First-principles data

## clean (10-10) facet of GaN, ordered monolayer of the carboxylic acid C12H24O2 (R-COOH → RCOO* + H*, R = undecyl, H* on a surface anion)
BEEF-vdW on rev-vdW-DF2 geometries results
remark: not checked against measurements; a small difference, which magnifies errors
reaction energy per additional molecule as coverage goes from 2.43 to 3.04 nm⁻² (negative if favourable): -4.4 eV
reaction energy per additional molecule as coverage goes from 3.04 to 4.06 nm⁻² (negative if favourable): -2.6 eV

## Ir [Fm-3m], randomly placed F atoms on Ir sites, 5.8 per 100 lattice sites, atoms at rest, averaged over directions
PBEsol + Kubo-Greenwood results
remark: many defects may have changed form on relaxing
residual resistivity ρ_0: 27.3 micro-ohm cm
ratio of residual resistivity ρ_0 to defect content: 4.7 μΩ cm per % of sites

## water attack on the SiN_x model cluster SiF3-NHSi(NH2)3 in the aqueous phase with rupture of the Si–N bond, 3 further explicit waters, in pure water, associative path
ωB97M-V/SMD//B3LYP-D4 results
remark: this method missed its lab check; the vibrations don't confirm a saddle
relative Gibbs energy of TS1 (Si-O formation, 25 °C, separated reactants taken as zero): 23.7 kJ mol⁻¹

## an extra Sb atom in amorphous SiBCN with 8% H, charge +2, Fermi level at mid-gap, mean over cells' lowest sites
DD-PBE0 on r2SCAN geometries results
remark: not checked against measurements; the glass is a bond-switching model; the guest binds to a flaw of the glass in some cells; charge or spin leaves the guest in some cells; the glass settled further in some cells
solution energy relative to a free Sb atom: -0.09 eV

## SiHCl3* → SiHCl2* + Cl* on Co/Si-terminated CoSi(100) with 1.9 Cp/nm² preadsorbed, 1.56 nm² cell
optB88-vdW//rev-vdW-DF2 results
remark: the same calculation in rev-vdW-DF2 missed its lab check on clean surfaces' barriers; DFT didn't follow the whole path
activation energy from the adsorbed reactant: 0.33 eV
E_TS − E(separately adsorbed products): 1.52 eV

## θ-Al2O3 [C2/m], hafnium–silicon complex (Hf_Al–Si_Al), charge +1, spin 1/2, on the Al site with 4 O at a mean 1.77 Å and the Al site with 6 O at a mean 1.93 Å, about Cs symmetry, nucleus: Hf with 6 O at 2.03 to 2.25 Å, part of the defect and with the most spin
PBEsol on HSE06 geometries results
remark: hardly checked against measurements for such a metal; this charge is never the stable one; the orbital term is left out, and may be large; the isotropic part lacks core polarization
isotropic hyperfine coupling constant of ¹⁷⁷Hf: 241 MHz
¹⁷⁷Hf dipolar HFC A_dip (A∥ = A_iso + 2A_dip): -10.4 MHz

## amorphous In-Zn oxide (In:Zn = 1:3), O atom (bonded to 1 In and 3 Zn; 3.34 Å from the defect) at an O vacancy holding one H (charge +1; as H on metal; the missing O was bonded to 4 Zn; nearest metals Zn at 1.9 Å, Zn at 2.0 Å, Zn at 2.0 Å, Zn at 3.0 Å and Zn at 3.5 Å)
r2SCAN meta-GGA results
remark: such values missed their lab check; a learned potential made the glass
¹⁷O quadrupolar coupling constant C_Q: -1.93 MHz
quadrupolar asymmetry: 0.87

## zinc-blende GaAs, silicon–vacancy complex (Si_Ga–v_Ga), in its lowest form at each charge
HSE06 hybrid DFT results
remark: the spin is unsure
thermodynamic transition level ε(0/-1) relative to the valence band maximum at a hydrostatic volumetric strain of -1.5%: 0.285 eV
thermodynamic transition level ε(0/-1) relative to the valence band maximum at a hydrostatic volumetric strain of +1.5%: 0.310 eV
defect level (0/-1) above E_v with +2% biaxial strain in the (001) plane, in the energetically preferred orientation: 0.216 eV
(0/-1) charge transition level above the VBM at -1% strain under uniaxial stress along [110], most favorable defect orientation: 0.225 eV
(0/-1) charge transition level above the VBM at +1% strain under uniaxial stress along [110], most favorable defect orientation: 0.283 eV

## monoclinic ZrO2 [P21/c], Sc on Zr's site, charge 0, spin 1/2, about C1 symmetry, nucleus: O with 2 Zr at 2.02 to 2.13 Å and 1 Sc at 2.06 Å, 2.79 Å from the atom with the most spin
r2SCAN on HSE06 geometries results
remark: a lower, rearranged state exists
e²qQ/h for ¹⁷O: 0.78 MHz
N↑ − N↓ in the atom's Voronoi cell: 0.044 electrons

## the reaction MoCp(CO)2(NO)* → Mo(cyclo[CCHCHCHCH])(CO)2(NO)* + H* on Mo(110) precovered with 11.4 O per nm², 1.75 nm² cell
harmonic transition-state theory on r2SCAN+rVV10//rev-vdW-DF2 results
remark: the same calculation in rev-vdW-DF2 missed its lab check on clean surfaces' barriers; the layer has a lower arrangement that the search missed; the layer rearranges into a higher form than its reference, and a lower one may exist; may be too fast, as any rise to the separated fragments isn't counted
log10 of the probability of reaction per impinging gas molecule at 300 °C, provided the layer does not block it: 0.0

## Si-Si bond oxidation of SiH(OSiH3)(SiH3)-SiH3 (cluster model of silicon's native oxide) by H2O2 with HF in aqueous solution, 3 further explicit waters, etchant at 1 mol/L, its parts already together, an alternative to the lowest path found, one-step oxidation
ωB97M-V/C-PCM//B3LYP-D4 results
remark: this method missed its lab check
free energy of activation ΔG_act (25 °C, max. rise from reactants or any prior minimum): 117.2 kJ mol⁻¹

## B/P co-doped amorphous silica (3 B and 2 P per 14 Si, Si28B6P4O75 supercell), reaction Si-O + HCl → Si-Cl + H-O of one molecule with one Si-O bond, at one 1.61 Å bond picked as typical, with the attacked Si bonded to 4 O, and the leaving O to 2 Si at an angle of 147° to the bond
r2SCAN+rVV10 results
remark: not checked against measurements; the glass is a bond-switching model
pre-reactive complex energy relative to the separated reactants (free molecule and empty glass): -0.42 eV

## wurtzite AlN, sulfur–vacancy complex (S_N–v_N), in its lowest form at each charge
HSE06 hybrid DFT results
remark: not checked against measurements
(0/+1) level relative to the valence band maximum: 4.04 eV
∂(ε(+1/0) − E_VBM)/∂P: 8 meV/GPa
pressure coefficient of the depth of the (+1/0) charge transition level below the conduction band edge: 36 meV/GPa

## Al-terminated NiAl(100) surface with one Al atom at 2.9 Å depth replaced by Hf
RPBE on rescaled rev-vdW-DF2 geometries results
remark: the same calculation in rev-vdW-DF2 missed its lab check on pure metals
energy of segregation from the corresponding site 5.7 Å deep to this site (negative if favorable): -0.23 eV

## amorphous In-Zn-O with In:Zn = 2:1, In atom (bonded to 5 O; 2.97 Å from the defect) at two interstitial H from a split H2 (charge 0; as one H on metal and a hydroxyl; the metals nearest to either H are Zn at 1.6 Å, Zn at 1.7 Å, In at 2.6 Å, Zn at 2.6 Å and In at 2.6 Å)
r2SCAN meta-GGA results
remark: not checked against measurements; a learned potential made the glass; with the core hole its sign may differ
initial-state In 1s core-level binding energy shift relative to the In average in the defect-free film: 0.10 eV
initial-state ΔBE(In 1s) vs. the same atom without the defect: 0.20 eV

## C interstitial near the Al2O3/4H-SiC(0001) interface, 5.4 Å into the 4H-SiC from interface 2, the C face, (000-1), of 4H-SiC against Al2O3, bonded to 1 C + 2 Si at charge +2, bonded to 4 Si at charge -2, Fermi level at the VBM of 4H-SiC, against graphite
HISS results
remark: one site in one model; not checked against measurements
E_form(q = +1): 4.51 eV
E_form(q = 0): 6.28 eV